Calculated properties

At the r²SCAN level, GaPO4 (R-3) shows a mean Bader atomic volume of gallium of 8.7 Å3, a mean Bader atomic volume of phosphorus of 2.7 Å3 and a mean Bader atomic volume of oxygen of 17.7 Å3.
According to r²SCAN, CaYCuS3 (Cmcm) has a mean Bader atomic volume of calcium of 13.9 Å3, a mean Bader atomic volume of yttrium of 14.0 Å3, a mean Bader atomic volume of copper of 13.1 Å3 and a mean Bader atomic volume of sulfur of 27.6 Å3.
According to r²SCAN, rhombohedral Fe17Gd2 has a mean Bader atomic volume of gadolinium of 16.8 Å3 and a mean Bader atomic volume of iron of 13.5 Å3.
According to r²SCAN, LuTlCs2F6 (Fm-3m) has a mean Bader atomic volume of cesium of 37.8 Å3, a mean Bader atomic volume of thallium of 27.5 Å3, a mean Bader atomic volume of lutetium of 11.6 Å3 and a mean Bader atomic volume of fluorine of 17.4 Å3.
At the r²SCAN+rVV10 level, AuYSrTe3 (Pnma) shows a mean Bader atomic volume of strontium of 20.1 Å3, a mean Bader atomic volume of yttrium of 16.0 Å3, a mean Bader atomic volume of gold of 24.5 Å3 and a mean Bader atomic volume of tellurium of 41.0 Å3.
According to r²SCAN+U+rVV10, KMnCrCl6 (P-31c) has a mean Bader atomic volume of potassium of 21.6 Å3, a mean Bader atomic volume of manganese of 11.3 Å3, a mean Bader atomic volume of chromium of 9.1 Å3 and a mean Bader atomic volume of chlorine of 31.2 Å3.
At the r²SCAN+rVV10 level, C7H6BrCl (Pna2_1) shows a mean Bader atomic volume of carbon of 10.6 Å3, a mean Bader atomic volume of hydrogen of 6.5 Å3, a mean Bader atomic volume of bromine of 34.9 Å3 and a mean Bader atomic volume of chlorine of 30.7 Å3.
At the r²SCAN level, CuRh2Sc (P4/mmm) shows a mean Bader atomic volume of scandium of 9.3 Å3, a mean Bader atomic volume of rhodium of 17.8 Å3 and a mean Bader atomic volume of copper of 12.6 Å3.
According to r²SCAN, Pt9Pd2Sb (P4/mmm) has a mean Bader atomic volume of palladium of 13.7 Å3, a mean Bader atomic volume of platinum of 16.2 Å3 and a mean Bader atomic volume of antimony of 14.5 Å3.
At the r²SCAN level, PtY6As2Se3 (C2/m) shows a mean Bader atomic volume of yttrium of 15.7 Å3, a mean Bader atomic volume of platinum of 35.3 Å3, a mean Bader atomic volume of arsenic of 33.0 Å3 and a mean Bader atomic volume of selenium of 32.7 Å3.
According to r²SCAN+rVV10, GaSe2 (P-1) has a mean Bader atomic volume of gallium of 14.6 Å3 and a mean Bader atomic volume of selenium of 32.7 Å3.
At the r²SCAN level, Ag4OF2 (C2/m) shows a mean Bader atomic volume of silver of 16.5 Å3, a mean Bader atomic volume of oxygen of 10.3 Å3 and a mean Bader atomic volume of fluorine of 11.8 Å3.
According to r²SCAN+rVV10, Tl2CuI3 (Pnnm) has a mean Bader atomic volume of thallium of 30.4 Å3, a mean Bader atomic volume of copper of 14.3 Å3 and a mean Bader atomic volume of iodine of 41.9 Å3.
At the r²SCAN level, Zn2Rh3Hf2 (C2/m) shows a mean Bader atomic volume of hafnium of 13.0 Å3, a mean Bader atomic volume of rhodium of 19.5 Å3 and a mean Bader atomic volume of zinc of 13.9 Å3.
According to r²SCAN+U+rVV10, Na2CuMnI6 (R3) has a mean Bader atomic volume of sodium of 9.9 Å3, a mean Bader atomic volume of copper of 19.2 Å3, a mean Bader atomic volume of manganese of 13.4 Å3 and a mean Bader atomic volume of iodine of 48.5 Å3.
According to r²SCAN, chalcopyrite SnBeP2 has a mean Bader atomic volume of beryllium of 2.4 Å3, a mean Bader atomic volume of tin of 21.2 Å3 and a mean Bader atomic volume of phosphorus of 28.0 Å3.
At the r²SCAN level, Au5Ca2Ge2 (P4/mmm) shows a mean Bader atomic volume of calcium of 13.4 Å3, a mean Bader atomic volume of gold of 23.7 Å3 and a mean Bader atomic volume of germanium of 18.7 Å3.
At the r²SCAN level, BaNbSbO6 (P-31c) shows a mean Bader atomic volume of barium of 26.0 Å3, a mean Bader atomic volume of niobium of 9.1 Å3, a mean Bader atomic volume of antimony of 9.1 Å3 and a mean Bader atomic volume of oxygen of 16.3 Å3.
At the r²SCAN level, V3B4 (Immm) shows a mean Bader atomic volume of vanadium of 8.6 Å3 and a mean Bader atomic volume of boron of 8.3 Å3.
At the r²SCAN+rVV10 level, Rb2PuS3 (C2/m) shows a mean Bader atomic volume of rubidium of 27.9 Å3, a mean Bader atomic volume of plutonium of 19.6 Å3 and a mean Bader atomic volume of sulfur of 33.7 Å3.
At the r²SCAN level, Ga3PtSr3Ge2 (P-62m) shows a mean Bader atomic volume of strontium of 18.4 Å3, a mean Bader atomic volume of platinum of 28.2 Å3, a mean Bader atomic volume of gallium of 20.5 Å3 and a mean Bader atomic volume of germanium of 30.1 Å3.
According to r²SCAN, Co3AuAl4 (P4/mmm) has a mean Bader atomic volume of cobalt of 17.8 Å3, a mean Bader atomic volume of gold of 25.2 Å3 and a mean Bader atomic volume of aluminum of 5.7 Å3.
According to r²SCAN, Sc3Zr2 (C2/c) has a mean Bader atomic volume of scandium of 15.6 Å3 and a mean Bader atomic volume of zirconium of 36.6 Å3.
According to r²SCAN, LuAgCs2F6 (Fm-3m) has a mean Bader atomic volume of cesium of 33.7 Å3, a mean Bader atomic volume of silver of 19.2 Å3, a mean Bader atomic volume of lutetium of 11.5 Å3 and a mean Bader atomic volume of fluorine of 15.6 Å3.